Relaxed structures from a DFT study of interstitial Be at the As core of the 30° Shockley partial in BAs (F-43m)

They can include metastable forms and reference structures, such as a clean host or a free molecule. Learned potentials proposed many of the starting structures, and made any amorphous part.

The defect in the dipole's cell (As288B288Be, charge +1), relaxed in r2SCAN:
577
Lattice="18.0959 -16.6167 0.8433 17.1672 16.6167 -0.6945 0 0 13.5337" pbc="T T T"
As 10.553 7.948 -0.268
B 12.527 8.633 -0.17
B 24.257 8.641 -0.211
B 14.579 3.106 -0.055
As 14.526 5.179 -0.114
As 20.399 5.18 -0.094
B 16.483 5.866 -0.093
B 22.338 5.877 -0.139
As 16.464 7.94 -0.107
As 22.317 7.94 -0.148
B 18.421 8.627 -0.103
As 12.545 10.718 -0.15
As 18.427 10.7 -0.08
B 14.521 11.397 -0.089
B 20.382 11.389 -0.099
As 18.511 2.415 -0.02
B 20.446 3.111 -0.047
As 14.57 13.473 -0.019
As 20.413 13.462 -0.046
B 16.544 14.168 0.003
As 10.872 -0.361 0.096
As 16.67 -0.351 0.088
B 12.798 0.346 0.11
B 18.599 0.343 0.066
B 10.94 -2.464 0.228
B 22.658 -2.408 0.223
As 9.034 -3.263 0.337
As 24.711 -5.855 0.378
B 9.037 -5.302 0.428
As 26.688 -3.02 0.42
As 7.077 -5.93 0.501
B 26.683 -5.132 0.47
B 5.196 -2.463 0.6
As 5.281 -0.367 0.742
B 28.707 -2.377 0.772
B 3.372 0.347 0.817
Be 8.725 -1.018 0.887
As 34.769 -0.354 0.968
B 32.853 0.352 1.017
As 3.546 2.433 1.003
B 5.545 3.115 1.072
As 28.852 -0.298 1.155
As 5.593 5.192 1.153
B 29.115 3.182 1.295
As 29.14 5.231 1.323
B 7.579 5.851 1.317
B 25.253 5.912 1.443
As 25.239 7.96 1.45
B 9.566 8.659 1.389
As 9.621 2.356 1.496
As 27.181 2.52 1.487
As 11.556 5.164 1.496
As 23.322 5.194 1.54
As 13.514 7.943 1.538
As 21.436 2.421 1.645
B 11.595 3.08 1.569
B 23.362 3.127 1.582
As 17.471 5.177 1.609
B 13.525 5.861 1.558
B 19.419 5.867 1.598
As 19.397 7.936 1.585
B 15.48 8.628 1.58
B 21.345 8.626 1.556
As 15.493 10.706 1.605
As 21.342 10.691 1.577
B 17.456 11.394 1.621
B 21.536 0.349 1.728
As 15.579 2.414 1.661
B 17.523 3.106 1.659
As 17.498 13.469 1.683
B 19.456 14.166 1.673
B 17.747 -13.473 1.843
As 13.766 -0.36 1.808
As 19.604 -0.348 1.76
As 25.399 -0.297 1.751
B 15.691 0.342 1.768
As 15.791 -14.173 1.855
As 17.798 -11.401 1.907
B 19.76 -10.711 1.923
As 19.78 -8.636 1.949
B 15.868 -7.945 1.945
As 15.853 -5.876 1.933
B 17.8 -5.184 1.922
As 11.909 -3.136 1.94
As 17.755 -3.113 1.871
B 13.839 -2.432 1.88
B 19.7 -2.42 1.869
B 9.804 0.312 1.879
B 13.915 -10.7 1.957
As 13.922 -8.636 1.975
B 21.744 -7.949 1.991
As 21.739 -5.871 1.973
B 11.947 -5.208 1.984
B 23.702 -5.174 2.035
As 23.669 -3.094 1.965
B 25.621 -2.359 2.021
As 25.695 -8.664 2.137
B 10.026 -7.988 2.074
As 10.022 -5.941 2.09
As 27.677 -5.857 2.206
B 6.121 -5.241 2.221
B 8.047 -2.502 2.167
B 27.167 0.568 2.174
As 6.121 -3.182 2.258
B 29.663 -5.195 2.374
As 29.705 -3.114 2.449
B 31.708 -2.441 2.522
As 2.383 -0.356 2.493
B 0.462 0.35 2.542
B 6.207 0.354 2.466
As 31.901 -0.356 2.693
As 8.015 -0.47 2.8
B 30.024 0.347 2.777
As 6.514 2.409 2.78
As 30.081 2.45 2.929
B 28.171 5.918 3.035
B 8.56 3.025 3.096
B 26.209 3.285 3.139
As 8.571 5.135 3.058
As 26.208 5.288 3.132
As 10.551 7.949 3.116
B 10.549 5.85 3.152
B 22.344 5.874 3.243
As 22.321 7.936 3.234
B 12.526 8.635 3.215
B 24.266 8.625 3.171
As 12.541 10.722 3.237
As 12.625 2.4 3.306
As 24.327 2.457 3.278
B 14.577 3.104 3.328
B 20.453 3.108 3.335
As 14.525 5.177 3.269
As 20.404 5.178 3.288
B 16.482 5.866 3.29
As 16.463 7.939 3.276
B 18.419 8.627 3.28
As 18.425 10.699 3.303
B 14.518 11.399 3.299
B 20.378 11.388 3.286
As 20.405 13.461 3.34
B 18.62 0.343 3.446
B 24.364 0.367 3.39
As 18.518 2.415 3.362
As 14.563 13.476 3.371
B 16.536 14.168 3.392
As 18.699 -14.175 3.524
B 20.674 -13.476 3.546
As 16.689 -0.35 3.467
As 22.48 -0.338 3.458
B 12.78 0.331 3.485
B 14.847 -13.466 3.573
As 14.881 -11.397 3.629
As 20.731 -11.402 3.616
B 16.831 -10.707 3.609
As 16.844 -8.635 3.632
B 18.798 -7.946 3.636
As 18.786 -5.874 3.623
B 14.873 -5.19 3.624
B 20.741 -5.185 3.645
As 14.83 -3.121 3.576
As 20.697 -3.113 3.587
B 10.935 -2.465 3.645
B 16.766 -2.423 3.55
B 22.644 -2.408 3.61
As 10.866 -0.389 3.572
B 22.708 -10.722 3.678
As 11.007 -8.655 3.744
As 22.732 -8.639 3.699
B 12.946 -7.952 3.677
As 12.934 -5.888 3.667
B 24.707 -7.953 3.795
As 24.713 -5.856 3.761
B 9.044 -5.272 3.8
As 9.037 -3.227 3.801
As 26.702 -3.034 3.797
As 7.092 -5.936 3.884
B 26.689 -5.139 3.851
B 5.184 -2.46 3.994
B 27.228 0.563 3.999
B 28.735 -2.394 4.134
As 5.235 -0.361 4.14
B 3.341 0.354 4.212
As 34.746 -0.354 4.377
As 28.985 -0.321 4.417
B 32.823 0.351 4.429
As 3.538 2.439 4.391
B 5.539 3.122 4.466
As 5.589 5.197 4.541
B 29.134 3.189 4.644
As 27.213 2.511 4.718
As 29.148 5.233 4.696
B 7.578 5.854 4.702
B 9.564 8.661 4.774
As 9.63 2.351 4.89
As 11.559 5.164 4.879
As 23.32 5.195 4.932
B 13.526 5.862 4.94
B 25.252 5.913 4.855
As 13.515 7.941 4.921
As 25.241 7.959 4.853
B 21.341 8.62 4.938
As 25.525 -0.282 5.012
As 15.583 2.414 5.042
As 21.432 2.421 5.037
B 11.6 3.081 4.95
B 17.525 3.106 5.04
B 23.356 3.129 4.973
As 17.472 5.177 4.99
B 19.418 5.865 4.979
As 19.395 7.933 4.967
B 15.481 8.627 4.963
As 15.494 10.703 4.988
As 21.337 10.683 4.958
B 17.456 11.392 5.005
B 15.703 0.342 5.144
B 21.518 0.348 5.137
As 17.496 13.466 5.066
B 19.451 14.165 5.056
As 15.783 -14.173 5.247
B 17.742 -13.473 5.233
As 13.784 -0.361 5.176
As 19.595 -0.349 5.163
As 17.795 -11.4 5.293
B 13.919 -10.697 5.336
B 19.757 -10.709 5.309
As 19.779 -8.634 5.333
B 15.869 -7.945 5.328
As 15.854 -5.877 5.317
B 17.8 -5.185 5.306
As 11.928 -3.149 5.324
As 17.754 -3.114 5.257
As 23.682 -3.082 5.342
B 13.852 -2.435 5.264
B 19.698 -2.421 5.256
B 9.845 0.301 5.266
As 13.924 -8.635 5.358
B 21.745 -7.946 5.376
As 21.742 -5.866 5.356
B 11.954 -5.217 5.368
B 23.708 -5.167 5.416
B 25.647 -2.347 5.384
As 25.693 -8.662 5.521
B 10.03 -7.994 5.454
As 10.028 -5.952 5.457
B 8.053 -2.579 5.536
As 27.674 -5.854 5.593
B 6.112 -5.255 5.598
As 6.115 -3.203 5.644
B 29.656 -5.189 5.763
As 29.692 -3.103 5.845
B 6.229 0.337 5.847
B 31.688 -2.434 5.914
As 8.049 -0.562 5.867
As 2.375 -0.357 5.88
B 0.47 0.353 5.926
As 31.803 -0.342 6.109
B 29.853 0.381 6.2
As 6.526 2.4 6.161
As 30.03 2.463 6.32
As 8.572 5.139 6.44
B 28.178 5.9 6.417
B 8.567 3.033 6.477
B 26.271 3.114 6.511
As 26.243 5.197 6.508
B 10.552 5.852 6.533
As 10.553 7.949 6.498
B 22.338 5.876 6.628
As 22.318 7.938 6.617
B 12.527 8.634 6.596
B 24.259 8.638 6.553
As 12.544 10.719 6.617
B 24.513 0.379 6.739
As 12.636 2.403 6.685
As 18.513 2.415 6.746
As 24.349 2.439 6.653
B 14.584 3.107 6.71
B 20.447 3.11 6.72
As 14.529 5.179 6.652
As 20.399 5.179 6.672
B 16.484 5.866 6.673
As 16.464 7.939 6.66
B 18.419 8.626 6.664
As 18.424 10.698 6.687
B 14.52 11.397 6.679
B 20.376 11.385 6.667
As 14.567 13.473 6.748
As 20.4 13.458 6.722
As 22.56 -0.338 6.82
B 18.603 0.342 6.834
B 16.538 14.168 6.772
As 18.702 -14.173 6.909
B 20.674 -13.472 6.933
B 16.766 -2.424 6.936
As 10.924 -0.384 6.922
As 16.678 -0.351 6.855
B 12.816 0.334 6.85
B 14.823 -13.472 6.961
As 14.872 -11.399 7.015
As 20.731 -11.4 7.001
B 16.825 -10.709 6.994
As 16.842 -8.636 7.017
B 18.797 -7.946 7.021
As 18.788 -5.872 7.007
B 14.872 -5.193 7.009
B 20.744 -5.182 7.028
As 14.832 -3.123 6.962
As 20.703 -3.108 6.969
B 10.946 -2.472 7.015
B 22.658 -2.408 6.99
B 22.707 -10.72 7.065
As 11.005 -8.665 7.128
As 22.732 -8.637 7.085
B 12.946 -7.959 7.063
As 12.934 -5.896 7.053
As 24.711 -5.854 7.145
B 24.706 -7.951 7.179
B 9.056 -5.308 7.165
B 26.683 -5.132 7.237
As 9.056 -3.285 7.154
As 26.688 -3.019 7.187
As 7.091 -5.935 7.262
B 5.175 -2.47 7.369
B 28.707 -2.376 7.539
As 5.228 -0.367 7.51
B 3.337 0.354 7.593
As 34.755 -0.354 7.742
B 32.844 0.353 7.789
As 3.542 2.437 7.774
B 5.549 3.112 7.849
As 28.852 -0.297 7.923
As 5.593 5.192 7.924
B 29.114 3.182 8.064
As 29.14 5.231 8.093
B 7.579 5.856 8.084
B 25.253 5.91 8.209
As 25.241 7.958 8.214
B 9.566 8.66 8.155
As 9.649 2.364 8.258
As 27.181 2.52 8.255
B 11.61 3.092 8.328
B 23.362 3.127 8.349
As 11.565 5.171 8.259
As 23.322 5.193 8.306
B 13.53 5.867 8.323
As 13.516 7.945 8.305
B 15.482 8.63 8.347
B 21.343 8.622 8.321
As 21.341 10.685 8.339
As 15.582 2.414 8.427
As 21.436 2.421 8.412
B 17.524 3.106 8.426
As 17.472 5.177 8.375
B 19.418 5.866 8.364
As 19.396 7.934 8.351
As 15.493 10.706 8.372
B 17.455 11.394 8.388
B 19.451 14.165 8.439
As 8.09 -0.569 8.497
As 19.603 -0.348 8.53
As 25.398 -0.296 8.519
B 15.695 0.342 8.535
B 21.535 0.349 8.497
As 17.495 13.469 8.451
As 15.787 -14.172 8.624
B 17.743 -13.471 8.614
As 17.757 -3.113 8.64
B 13.849 -2.434 8.647
B 19.701 -2.42 8.638
As 13.774 -0.36 8.566
B 9.907 0.311 8.56
As 17.795 -11.399 8.676
B 13.915 -10.7 8.726
B 19.757 -10.709 8.693
As 13.922 -8.638 8.744
As 19.779 -8.634 8.718
B 15.868 -7.945 8.714
As 15.854 -5.877 8.702
As 21.738 -5.869 8.741
B 17.8 -5.185 8.69
As 11.925 -3.149 8.703
As 23.668 -3.094 8.732
B 10.029 -7.993 8.838
B 21.743 -7.947 8.76
As 10.025 -5.95 8.841
B 11.952 -5.217 8.751
B 23.701 -5.173 8.803
B 8.07 -2.575 8.826
B 25.621 -2.359 8.788
As 25.694 -8.661 8.904
B 27.166 0.569 8.942
As 27.677 -5.856 8.973
B 6.117 -5.252 8.976
As 6.128 -3.199 9.009
B 29.663 -5.195 9.141
As 29.705 -3.114 9.217
B 6.344 0.313 9.18
B 31.706 -2.441 9.291
As 2.375 -0.357 9.266
B 0.457 0.351 9.314
As 31.898 -0.356 9.464
B 30.021 0.347 9.547
As 6.555 2.383 9.532
As 30.079 2.45 9.698
B 8.577 3.034 9.849
As 8.578 5.141 9.818
B 28.169 5.922 9.806
B 26.209 3.286 9.907
As 26.207 5.29 9.899
B 10.554 5.854 9.915
As 10.554 7.952 9.882
B 24.266 8.625 9.935
As 24.327 2.457 10.045
As 14.526 5.178 10.035
B 22.344 5.874 10.01
As 16.464 7.939 10.043
As 22.321 7.936 10
B 12.528 8.637 9.982
B 18.42 8.627 10.047
As 12.543 10.723 10.004
B 20.381 11.388 10.048
As 12.627 2.404 10.067
As 18.517 2.415 10.13
B 14.578 3.105 10.094
B 20.453 3.108 10.102
As 20.403 5.178 10.055
B 16.483 5.866 10.057
As 18.427 10.699 10.069
B 14.519 11.4 10.067
As 14.564 13.476 10.139
As 20.412 13.461 10.099
As 16.682 -0.35 10.238
As 22.479 -0.337 10.226
B 12.765 0.333 10.231
B 18.617 0.343 10.216
B 24.363 0.367 10.158
B 16.538 14.168 10.161
As 18.699 -14.175 10.293
B 14.845 -13.465 10.342
B 20.675 -13.475 10.316
As 14.831 -3.12 10.344
B 16.767 -2.422 10.32
As 10.848 -0.385 10.271
As 14.881 -11.396 10.398
As 20.732 -11.402 10.384
B 16.83 -10.706 10.378
B 22.709 -10.723 10.446
As 16.844 -8.635 10.401
B 12.946 -7.952 10.448
B 18.797 -7.945 10.405
As 12.933 -5.89 10.435
As 18.786 -5.873 10.392
B 14.871 -5.189 10.393
B 20.741 -5.184 10.413
As 20.697 -3.112 10.356
B 10.931 -2.46 10.384
B 22.644 -2.407 10.378
As 11.004 -8.648 10.514
As 22.733 -8.639 10.467
As 24.713 -5.856 10.528
B 9.039 -5.261 10.537
As 9.026 -3.212 10.501
B 24.707 -7.953 10.563
As 7.091 -5.936 10.642
B 26.689 -5.139 10.618
As 26.702 -3.034 10.565
B 5.196 -2.471 10.743
B 27.226 0.564 10.768
B 28.734 -2.394 10.901
As 5.32 -0.38 10.864
B 3.399 0.345 10.944
As 34.748 -0.354 11.147
As 3.556 2.43 11.148
As 28.983 -0.321 11.186
B 32.824 0.351 11.199
B 5.558 3.103 11.22
As 5.598 5.186 11.301
B 29.133 3.191 11.413
As 27.213 2.512 11.486
As 29.146 5.235 11.465
B 7.582 5.851 11.465
B 9.565 8.66 11.541
As 9.63 2.367 11.631
As 11.562 5.168 11.644
B 25.251 5.916 11.623
As 25.237 7.965 11.62
B 11.6 3.088 11.71
B 23.356 3.13 11.741
As 23.319 5.197 11.699
B 13.528 5.864 11.707
B 19.418 5.865 11.746
As 13.516 7.943 11.688
As 19.395 7.933 11.734
B 15.483 8.628 11.73
B 21.341 8.62 11.704
As 21.338 10.682 11.723
As 25.525 -0.282 11.779
As 15.578 2.415 11.809
As 21.432 2.422 11.805
B 17.522 3.105 11.808
As 17.47 5.177 11.758
As 15.497 10.704 11.755
B 17.46 11.393 11.771
As 17.505 13.468 11.832
B 19.465 14.165 11.819
As 13.753 -0.358 11.94
As 19.594 -0.348 11.931
B 9.843 0.32 11.907
B 15.685 0.344 11.915
B 21.517 0.349 11.904
As 15.784 -14.174 12.015
B 17.743 -13.473 12.001
As 17.754 -3.113 12.025
B 13.844 -2.431 12.029
B 19.697 -2.42 12.024
As 17.796 -11.401 12.06
B 13.918 -10.696 12.105
B 19.758 -10.71 12.076
As 13.923 -8.634 12.127
As 19.78 -8.634 12.101
B 15.868 -7.944 12.097
B 21.746 -7.946 12.143
As 15.853 -5.876 12.085
As 21.743 -5.866 12.123
B 11.948 -5.209 12.134
B 17.799 -5.184 12.074
As 11.92 -3.142 12.07
As 23.682 -3.082 12.11
B 10.021 -7.976 12.225
As 10.014 -5.922 12.219
B 23.709 -5.167 12.183
B 8.047 -2.592 12.2
B 25.647 -2.347 12.151
As 25.695 -8.664 12.288
As 27.674 -5.854 12.36
B 6.113 -5.257 12.36
As 6.116 -3.208 12.393
B 29.657 -5.189 12.53
As 8.076 -0.564 12.464
As 29.693 -3.104 12.612
As 2.416 -0.358 12.631
B 6.261 0.327 12.596
B 31.688 -2.434 12.682
B 0.496 0.35 12.683
As 31.804 -0.342 12.876
As 6.534 2.389 12.923
B 29.853 0.381 12.967
As 30.031 2.463 13.086
B 8.564 3.023 13.234
As 8.574 5.134 13.205
B 28.176 5.906 13.184
B 26.27 3.116 13.278
As 26.242 5.199 13.275
B 10.551 5.849 13.3
As 24.349 2.439 13.42
B 24.514 0.379 13.505
As 12.624 2.41 13.456
As 22.561 -0.338 13.586
As 18.711 -14.176 13.671
B 14.823 -13.472 13.728
B 20.683 -13.479 13.693
As 14.824 -3.12 13.728
As 20.704 -3.108 13.736
B 16.76 -2.423 13.703
As 14.873 -11.4 13.781
As 20.736 -11.405 13.764
B 16.826 -10.709 13.761
B 22.711 -10.725 13.825
As 16.843 -8.636 13.783
As 22.734 -8.64 13.848
B 12.943 -7.954 13.829
B 18.798 -7.946 13.787
As 12.928 -5.889 13.819
As 18.788 -5.872 13.774
B 14.868 -5.19 13.775
B 20.745 -5.182 13.795
As 11.001 -8.655 13.895
B 24.707 -7.953 13.945
